Computed values

| Compound | System | Theory | Remark | Doping reaction energy (reactants: H2O and hexagonal La2O3, by-product: monoclinic ZrO2) [eV per La] |
|---|---|---|---|---|
| a free-standing (-111) film of 6 cation layers cut from monoclinic (P21/c) ZrO2 | with 2 H2O taken up on each face, doped with 1 La for Zr and 1 interstitial H per 44 Å² cell, dopants in the outermost cation layer | r2SCAN on r2SCAN+rVV10 geometries | not checked against measurements | -0.663 |